- Sc6N5(010) surface (C2/m, monoclinic), terminated by a half-occupied layer of Sc2N, with Sc2N2 beneath: DFT (r2SCAN) half the trace of the surface stress tensor (tensile positive) 0.2 N/m
- Co2AuGe4(0001) surface (R-3m, rhombohedral), Ge-terminated, with Co beneath: DFT (r2SCAN) half the trace of the surface stress tensor (tensile positive) 1.1 N/m
- LaZn2AlGe(100) surface (P4/nmm, tetragonal), LaZn2AlGe-terminated, with LaZn2AlGe beneath: DFT (r2SCAN) half the trace of the surface stress tensor (tensile positive) 1.5 N/m
- ordered Mg0.25Hg0.75S(100) surface (P-43m, cubic), terminated by a half-occupied layer of Hg, with 2 S beneath: r2SCAN+rVV10 half the trace of the surface stress tensor (tensile positive) 0.1 N/m
- HfCuGe(210) surface (Pnma, orthorhombic), Ge-terminated, with Hf beneath: DFT (r2SCAN) half the trace of the surface stress tensor (tensile positive) 2.7 N/m
- LaCoZn2 (Cmcm), (010) surface, ending in La over 2 Zn: DFT (r2SCAN) half the trace of the surface stress tensor (tensile positive) 0.5 N/m
- KLi3GeO4 (P-1), (111) surface, ending in 2 Li over Li: DFT (r2SCAN) half the trace of the surface stress tensor (tensile positive) 0.5 N/m
- In2ZrF6 (C2/m), (110) surface, ending in In over F: r2SCAN+rVV10 half the trace of the surface stress tensor (tensile positive) 0.2 N/m
- AgHg2BS4 (Pmn21), (010) surface, ending in S over Ag: DFT (r2SCAN) half the trace of the surface stress tensor (tensile positive) 0.3 N/m
- Sc2Mg2PtAuZn2 (P-4m2), (112) surface, ending in Sc2Mg2PtAuZn2 over Sc2Mg2PtAuZn2: DFT (r2SCAN) half the trace of the surface stress tensor (tensile positive) 1.6 N/m
- ordered Ba0.5Sr0.5AgP(0001) surface (P-3m1, trigonal), terminated by a half-occupied layer of Sr, with AgP beneath: r2SCAN+rVV10 (remark: The ionisation energy lies outside the usual range, so it may be wrong) half the trace of the surface stress tensor (tensile positive) 0.1 N/m
- ScRh3Ga2(10-10) surface (P-3m1, trigonal), RhGa-terminated, with ScRh beneath: DFT (r2SCAN) half the trace of the surface stress tensor (tensile positive) 1.6 N/m
- antimony telluride(001) surface (C2/m, monoclinic), terminated by 2 Te, with Sb beneath: r2SCAN+rVV10 half the trace of the surface stress tensor (tensile positive) 0.2 N/m
- Zr5Ge4(110) surface (P41212, tetragonal), terminated by a half-occupied layer of Zr, with 2 Ge beneath: DFT (r2SCAN) half the trace of the surface stress tensor (tensile positive) 1.6 N/m
- MnPd2 (Pnma), (100) surface, ending in MnPd over Pd: DFT (r2SCAN) half the trace of the surface stress tensor (tensile positive) 1.2 N/m
- Cu2HgSiTe2Se2 (Fmm2), (010) surface, ending in half a plane of Cu over Te: r2SCAN+rVV10 half the trace of the surface stress tensor (tensile positive) 0.2 N/m
- ErGa(010) surface (Cmcm, orthorhombic), Er-terminated, with Ga beneath: DFT (r2SCAN) half the trace of the surface stress tensor (tensile positive) 1.0 N/m
- LaTi2Ir2(001) surface (I4/mmm, tetragonal), terminated by a half-occupied layer of La, with Ir beneath: DFT (r2SCAN) half the trace of the surface stress tensor (tensile positive) 1.0 N/m
- PrAsSe(101) surface (P4/nmm, tetragonal), Se-terminated, with As beneath: DFT (r2SCAN) half the trace of the surface stress tensor (tensile positive) 1.7 N/m
- triclinic calcium arsenate fluoride apatite(100) surface, terminated by a half-occupied layer of Ca, with 2 O, O and Ca3As3O4F beneath: DFT (r2SCAN) half the trace of the surface stress tensor (tensile positive) 0.7 N/m
- CuMnHfSe4(011) surface (Imma, orthorhombic), terminated by a half-occupied layer of Mn, with Cu beneath: DFT (r2SCAN) half the trace of the surface stress tensor (tensile positive) 0.1 N/m
- CoNi5 (C2/m), (001) surface, ending in half a plane of Ni over Ni, Ni and Co: DFT (r2SCAN) half the trace of the surface stress tensor (tensile positive) 2.1 N/m
- CaZn2Ge2(001) surface (I4/mmm, tetragonal), terminated by a half-occupied layer of Ca, with Ge beneath: DFT (r2SCAN) half the trace of the surface stress tensor (tensile positive) 2.4 N/m
- ordered Na0.5Li1.5Ge(101) surface (Pnma, orthorhombic), Li-terminated, with Ge beneath: DFT (r2SCAN) half the trace of the surface stress tensor (tensile positive) 0.5 N/m
- rock-salt zirconium carbide(111) surface, terminated by a half-occupied layer of Zr, with C beneath: DFT (r2SCAN) half the trace of the surface stress tensor (tensile positive) -1.0 N/m
- Hf2N2S(101) surface (Immm, orthorhombic), Hf-terminated, with N beneath: DFT (r2SCAN) half the trace of the surface stress tensor (tensile positive) 1.5 N/m
- LiCaSi2(001) surface (Pnma, orthorhombic), Si-terminated, with Li beneath: DFT (r2SCAN) half the trace of the surface stress tensor (tensile positive) -0.3 N/m
- fcc lanthanum(100) surface (Fm-3m, cubic), La-terminated, with La beneath: DFT (r2SCAN) half the trace of the surface stress tensor (tensile positive) 0.5 N/m
- C10H8O6Zn(11-1) surface (C2/c, monoclinic), terminated by O (out of CO), with a half-occupied layer of H, a half-occupied layer of H, H, H, C (out of CO) and C beneath: r2SCAN+rVV10 half the trace of the surface stress tensor (tensile positive) 0.1 N/m
- Sr3Mg2In (P-3m1), (11-20) surface, ending in Sr3Mg2In over Sr3Mg2In: DFT (r2SCAN) half the trace of the surface stress tensor (tensile positive) 0.6 N/m
- Pd5Al3 (Pbam), (010) surface, ending in Pd over Al: DFT (r2SCAN) half the trace of the surface stress tensor (tensile positive) 1.4 N/m
- TlSnPS4(100) surface (Pna21, orthorhombic), S-terminated, with S and Tl beneath: r2SCAN+rVV10 half the trace of the surface stress tensor (tensile positive) 0.1 N/m